Calculated properties

rev-vdW-DF2 run on α-quartz SiO2(10-10) surface with 7.6 vicinal silanols/nm², band of the O-H stretch of hydrogen-bonded OH bonded to Si (the higher in wavenumber of 2 such; one mode per cell) at the reacting site after the step O-H* + HfCl4 → O-HfCl3* + HCl, slab model with a cell area of 1.3 nm² (remark: such values missed their lab check in r2SCAN+rVV10; the product may have lower forms) finished: ω_harm = 3411 cm⁻¹
HSE06 on r2SCAN geometries run on amorphous In-Ga oxide (In:Ga = 1:2), Ga atom (bonded to 4 O at 1.80 to 2.00 Å), defect-free, quenched sample 8 (remark: such values missed their lab check; a learned potential made the glass) finished: ⁷¹Ga quadrupole coupling constant (C_Q) = 23.1 MHz
r2SCAN ΔSCF run on In-Ga-Zn oxide (amorphous, 1:3:2 metal atomic ratio), O atom (of a hydroxyl; neighbours Zn at 1.96 Å (which has 5 O), Zn at 2.03 Å (4 O), In at 2.56 Å (4 O); H at 0.974 Å; 0.97 Å from the defect) at interstitial H (charge -1; as a hydroxyl; nearest metals Zn at 2.4 Å, Zn at 2.4 Å, Zn at 2.4 Å, Ga at 2.6 Å and In at 2.7 Å) (remark: a learned potential made the glass; metals trap two of the electrons, and in HSE06 such forms are almost never as stable as charge +1; includes a lasting rearrangement of the glass; without the cell's charged background, about 0.2 eV higher per unit of positive charge) finished: XPS chemical shift ΔE_b of the O 1s level relative to its mean in the defect-free film = 0.45 eV
HSE06 run on O interstitial near the m-HfO2(001)/a-SiO2 interface, 0.3 Å into the monoclinic HfO2 from interface 2, bonded to 2 Si at charge +2, bonded to 2 Si at charge -2 (remark: one site in one model; the defect moves or rebonds away from this site) finished: total spin moment in charge state -1 = 1 μB, O–Si bond length, the shortest bond of the O atom, in charge state -1 = 1.595 Å, IAO charge on the oxygen atom (q = -1) = -0.91 e, highest Hirshfeld atomic spin density, on O, q = -1 = 0.73 μB
r2SCAN on HSE06 geometries run on monoclinic O2Zr in P21/c, monoclinic, Mg incorporated on the Zr sublattice adjacent to C incorporated on the O sublattice (Mg(Zr)–C(O)), charge 0, spin 1, on the O site with 3 Zr at a mean 2.09 Å, about C1 symmetry, nucleus: O with 1 C at 1.32 Å, 1 Mg at 2.16 Å and 2 Zr at 2.21 to 2.75 Å, 1.32 Å from the atom with the most spin finished: quadrupolar coupling constant χ of oxygen-17 = -5.55 MHz, net unpaired spin inside the atomic Voronoi polyhedron = 0.277 electrons
r²SCAN run on amorphous Ga-Zn-O with Ga:Zn = 1:2, Zn atom (bonded to 4 O; 2.89 Å from the defect) at an O vacancy holding two H (charge +2; as one H on metal and a hydroxyl; the missing O was bonded to 2 Ga and 1 Zn; nearest metals Ga at 1.9 Å, Ga at 1.9 Å, Ga at 2.9 Å, Zn at 3.0 Å and Zn at 3.3 Å) (remark: such values missed their lab check; a learned potential made the glass) finished: ⁶⁷Zn NMR quadrupolar coupling parameter C_Q = 23.6 MHz, quadrupolar asymmetry parameter η_Q = 0.53
DD-PBE0 on r2SCAN geometries run on interstitial Sr atom in a-SiC:H with 42% H, q = +2, E_F = E_g/2 above the VBM, average of the lowest-energy sites of all cells (remark: not checked against measurements; the glass is a bond-switching model) finished: solution energy relative to a free Sr atom = -0.71 eV
r²SCAN run on wurtzite-type AlN with zinc substituted on 8.33% and hafnium on 8.33% of the cation sites, film orientation (0001), biaxial strain +1%, one Al40Zn4Hf4N48 SQS, switching path: uniform, via layered hexagonal (remark: not checked against measurements) finished: transition-state energy for polarization switching, relative to the initial polar state = 297.5 meV per formula unit, energy of the switched state referenced to the as-built state, dopants staying on the same sites = 1.0 meV per formula unit, P_s = ΔP/2 along the c axis = 120.4 μC/cm²
HSEsol run on zinc-blende AsGa in F-43m, cubic, antisite Ga on the As sublattice adjacent to C incorporated on the As sublattice (Ga(As)–C(As)), ground-state configuration in each charge state (remark: the spin is unsure) finished: V_rel (q = -1, E_F = VBM) = -19.7 Å^3, relaxation volume at charge -1, Fermi level at the bottom of the conduction band = -37.4 Å^3, minimum dE_f/dε over defect orientations for biaxial tensile strain in the (001) plane, q = -1, E_F at the VBM = 56 meV/%, largest (most positive) strain derivative of the formation energy among defect orientations, (001) biaxial tension, charge state -1, Fermi level at the valence band maximum = 132 meV/%, dE_f/dε for uniaxial stress ∥ [110] (ε > 0 in tension, q = -1, E_F = E_VBM, min. over orientations) = 26 meV/%, upper limit over orientations of the formation energy vs. tensile strain slope, uniaxial stress along [110], charge -1, Fermi energy at the valence band edge = 104 meV/%
B3LYP-D4/C-PCM run on first transition state in the aqueous cleavage of the Si-O bond of Si(CH3)2(OH)-OH (a cluster model of a low-k organosilicate) by acid hydrolysis with H3O⁺, 3 further explicit waters, etchant at 1 mol/L, associative path; at this point: Si-O forms and H transfer finished: Si–O_LG distance (LG: leaving group) = 1.809 Å, imaginary frequency (absolute value) = 107 cm⁻¹, forming Si–O bond distance = 2.380 Å, angle of the bond being formed to the leaving-group bond = 176 degrees
HSE06 on r2SCAN geometries run on amorphous Ga-Zn-O with Ga:Zn = 2:1, O atom (bonded to 1 Ga and 3 Zn at 1.90 to 2.03 Å), quenched, defect-free, sample ID 6 (remark: such values missed their lab check; a learned potential made the glass) finished: C_Q(¹⁷O) = -3.35 MHz
r²SCAN run on PdSi in Pnma, orthorhombic, suspended 0.73 nm diameter [100]-oriented nanowire, 16-atom Pd8Si8 repeat unit, axial transport at 300 K (remark: not checked against measurements; partly reconstructed from the ideal cut) finished: G_ball = 3.40 G₀, Sharvin conductance per unit cross section G_Sh/A = 0.622 ×10¹⁵ S/m², Sharvin conductance per unit area relative to the bulk value = 1.03, conductivity relative to bulk at the same constant relaxation time = 0.461
r²SCAN run on amorphous Ga-Zn oxide (Ga:Zn = 5:1), Ga atom (bonded to 5 O; to 4 O without the defect; 2.45 Å from the defect) at interstitial H (charge -1; as a hydroxyl; nearest metals Ga at 2.4 Å, Ga at 2.5 Å, Ga at 2.9 Å, Ga at 3.0 Å and Ga at 3.2 Å) (remark: not checked against measurements; a learned potential made the glass; metals trap two of the electrons; includes a lasting rearrangement of the glass; without the cell's charged background, about 0.2 eV higher per unit of positive charge; with the core hole its sign may differ) finished: Ga 1s XPS binding energy shift (initial-state approximation) referenced to the mean of all Ga sites in the defect-free film = -0.08 eV, initial-state Ga 1s core-level binding energy shift relative to the same atom in the defect-free structure = -0.34 eV
r2SCAN+rVV10 run on 2H-WSe2 (P63/mmc) substitutionally doped with manganese to 6.7×10²⁰ cm⁻³ (4.17% of the tungsten sites), bulk layered crystal, periodic array of neutral dopants, at the undoped r2SCAN+rVV10 lattice, site symmetry mm2 (remark: not checked against measurements; another form is close in energy, and other methods may prefer it) finished: mean linear eigenstrain of the cell = -0.020 %, lattice strain Δc/c₀ at zero stress = -0.171 %, lattice strain perpendicular to the c axis upon cell relaxation = 0.056 %, dopant-induced linear strain normalized to dopant density = -0.29 Å^3, calculated lattice-strain component of ΔE_g upon doping = -0.009 eV
rev-vdW-DF2 with HSE06 band edges run on AlInP2 in P-4m2, tetragonal, Mg incorporated on the In sublattice (Mg(In)), μ_i = μ_i(pure element) for every species (remark: not checked against measurements) finished: formation energy for E_F in the middle of the band gap = -0.59 eV, most stable charge state with the Fermi level at midgap = -1 e
PBEsol run on wurtzite Zn0.67Mg0.33O doped with Sc (8.33% of cation sites), charge-compensated by cation vacancies (4.17% of cation sites), fully relaxed, single Zn26Mg16Sc4O48 SQS, single domain (remark: the same calculation in r2SCAN+rVV10 missed its lab check; uncertain, as one strain is very soft; functionals disagree widely) finished: piezoelectric charge constant d33 = 46.7 pm/V
LAK on r2SCAN geometries run on amorphous In-Zn-O with In:Zn = 1:2, Zn atom (bonded to 4 O; 2.74 Å from the defect) at an O vacancy (charge 0; the missing O was bonded to 2 In and 2 Zn; nearest metals Zn at 1.7 Å, In at 2.1 Å, In at 2.1 Å, Zn at 2.7 Å and Zn at 3.3 Å) (remark: such values missed their lab check; a learned potential made the glass; it may ionize in a larger cell) finished: ⁶⁷Zn NMR quadrupolar coupling parameter C_Q = 26.8 MHz
LC-ωPBE-D3(BJ)/SMD//B3LYP-D4 run on the aqueous oxidation of the Si-Si bond of SiF-Si at a corner of a ten-atom cage cut from silicon and capped with H, as on a (111) face (a cluster model of silicon) by H2O2 with NH3, 3 further explicit waters, etchant at 1 mol/L, its parts already together, multistep oxidation (remark: this method missed its lab check; the change with temperature is unreliable) finished: log10 of the Eyring rate constant per bond (s⁻¹) at 80 °C and 1 M preassociated etchant = 3.1
transition-state theory on r2SCAN+rVV10 run on Al3O3N glass, reaction Al-N + NH3 → Al-NH2 + H-N of one molecule with one Al-N bond, single typical site, bond length 1.91 Å, target Al coordination: 1 O and 3 N, leaving N coordination: 4 Al, angles to the bond at N: 87°, 113°, 114° (remark: not checked against measurements; a learned potential made the glass; other bonds change too; the search is unsure in glasses with a metal; includes the molecule's move from another atom, where it may react more easily; the attacked bond doesn't fully break; no tunnelling or back reaction) finished: decadic logarithm of the rate coefficient in s⁻¹ for a molecule in the site neighbouring the bond at 400 °C = 2.7, decadic logarithm of the rate coefficient in s⁻¹ for a molecule in the site neighbouring the bond at 900 °C = 7.2
ωB97M-V/SMD//B3LYP-D4 run on the first transition state in the aqueous cleavage of the Si-C bond of Si(OH)F2-CH3 (a cluster model of a low-k organosilicate) by OH⁻ with N(CH3)4⁺, 3 further explicit waters, etchant at 1 mol/L, its parts already together, associative path; at this point: Si-O forms and 2 H transfers finished: Wiberg index of the scissile Si–C bond to the leaving group = 0.80, q_IAO(central Si) = 1.87 e, intrinsic atomic orbital (IAO) charge of the departing carbon = -0.93 e, WBI(Si–O, forming) = 0.26
PBEsol ΔSCF on r2SCAN+rVV10 geometries run on wurtzite ZnO(10-10) fluorinated to 11.9 F/nm², surface Zn atom (bonded to 2 O and 2 F, and to Cl of the adsorbate; 2.6 Å below the adsorbate-free surface's top heavy atom) beside reacted TiCl4 (split into Cl3Ti (on F, O and Zn) and Cl (on Zn)), adsorbed at a surface density of 0.75 × 10¹⁴ per cm² (remark: its lab check passed, but had no case like this; the surface is metastable, as it has a lower form; other products may be lower) finished: XPS chemical shift of Zn 2p3/2 from the substrate component = 0.71 eV
harmonic transition-state theory on RPBE//rev-vdW-DF2 run on reaction Ti(N(CH3)2)2Cl2* + H* → Ti(N(CH3)2)Cl2* + HN(CH3)2* on Al-terminated Al3Ti(110) precovered with 17.1 H per nm², periodic surface cell of 1.4 square nanometres (remark: the layer rearranges into a higher form than its reference, and a lower one may exist; the surface itself rearranges; the search may have missed a lower arrangement of the layer; may be too fast, as any rise to the separated fragments isn't counted) finished: log10 of the forward reaction rate per site in s⁻¹ at unit coverages and 200 °C = -6.0, log10 of the forward reaction rate per site in s⁻¹ at unit coverages and 300 °C = -2.7, log10 of the forward reaction rate per site in s⁻¹ at unit coverages and 400 °C = -0.4
r²SCAN run on GaN (P63mc) with In on 1.39% of the Ga sites (6.1×10²⁰ cm⁻³), periodic array of neutral dopants, at the undoped r2SCAN lattice, no spin-orbit coupling (remark: not checked against measurements) finished: Ω_cell × rms electron–dopant matrix element M_kk′ for k and k′ 0.40 Å⁻¹ apart at 0.65 eV from the band edge = 42 eV Å³
HSE06 on r2SCAN geometries run on I_S-doped wurtzite CdS (P63mc, 2.78% of S sites, 5.5×10²⁰ cm⁻³), periodic doping, neutral charge state, lattice vectors held at pristine r2SCAN+rVV10 values, SOC off (remark: this method missed its lab check) finished: Fermi energy referenced to the VBM = 3.126 eV, increase in the optical absorption threshold energy = 1.063 eV, electron optical mass = 0.355 m₀, unscreened Drude plasma energy = 1.47 eV
binary-encounter-Bethe (BEB) theory on G0W0 levels//ωB97X-D3(BJ) run on gaseous GeF2(OH), name: difluoro(hydroxo)germanium (remark: this method missed its lab check) finished: total electron ionization (EI) cross-section maximum = 7.10 Å²
PBEsol on HSE06 geometries run on o-HfO2 in Pca21, orthorhombic, H interstitial adjacent to Ti incorporated on the Hf sublattice (H(i)–Ti(Hf)), charge 0, spin 1/2, about C1 symmetry, nucleus: O with 1 Ti at 2.08 Å and 3 Hf at 2.12 to 2.22 Å, 2.08 Å from the atom with the most spin (remark: the electron may be partly the host's own) finished: ¹⁷O A_iso = 3.35 MHz, axial component of the ¹⁷O hyperfine tensor, (A∥ − A_iso)/2 = -2.49 MHz, quadrupolar coupling constant χ of oxygen-17 = -0.95 MHz, net unpaired spin inside the atomic Voronoi polyhedron = 0.021 electrons
r2SCAN+rVV10//rev-vdW-DF2 run on the reaction Ru(CH2CHCH2)2(cod)* → Ru(CH2CHCH2)(cod)* + CH2CHCH2* on Ru(0001) precovered with 1.9 CH2CHCH2 per nm², 1.59 nm² cell, cod: 1,5-cyclooctadiene (remark: the same calculation in rev-vdW-DF2 missed its lab check on clean surfaces' barriers; the path may rise further; a lower path may have been missed; only an estimate, as no saddle converged) finished: activation barrier relative to the adsorbed reactant = 0.28 eV
LAK on r2SCAN geometries run on In-Ga-Zn oxide (amorphous, 4:1:1 metal atomic ratio), O atom (bonded to 4 In; to 3 In without the defect; 3.92 Å from the defect) at an O vacancy holding one H (charge +1; as H on metal; the missing O was bonded to 3 In; nearest metals In at 2.1 Å, In at 2.2 Å, In at 2.9 Å, In at 3.7 Å and In at 3.7 Å) (remark: such values missed their lab check; a learned potential made the glass) finished: C_Q(¹⁷O) = -1.54 MHz
ωB97M-V//ωB97X-D3(BJ) run on gas-phase dissociative electron attachment e⁻ + La(OH)(OEt)2 → La(OEt)2⁻ + OH (remark: not checked against measurements) finished: 0 K thermochemical limit for the reaction = 4.60 eV
LDA + Kubo-Greenwood on PBEsol geometries run on Co in P63/mmc, hexagonal, randomly located oxygen interstitial defects (O_i), concentration of 3.1 per 100 lattice sites, magnetic moments initialized parallel, no lattice vibrations, isotropic average (remark: not checked against measurements; functionals differ widely on it) finished: residual electrical resistivity of the up-spin subband alone (initial moments taken as spin up) = 110 μΩ-cm, residual electrical resistivity of the down-spin subband alone (initial moments taken as spin up) = 61 μΩ-cm
r2SCAN+rVV10 run on perovskite NaTaO3, (110) film at +2% biaxial strain, space group Pna21, pseudocubic axes a ≤ b (remark: not checked against measurements; functionals disagree on how polar it is) finished: mean Ta polar displacement along the a axis = 0.000 Å, average polar displacement of Ta along b = 0.000 Å, site-averaged Ta polar displacement δ_c = 0.051 Å
r2SCAN+rVV10 run on hydroxylated β-Ga2O3(010), with 5.8 terminal OH and 5.8 bridging OH per nm², reaction O-H* + Sn(OMe)4 → O-Sn(OMe)3* + MeOH (first ligand exchange), 1.37 nm² cell finished: Bader atomic charge Q(H) of the reacting atom in the transition-state structure = 0.63 e, Bader atomic charge Q(Sn) of the reacting atom in the transition-state structure = 2.59 e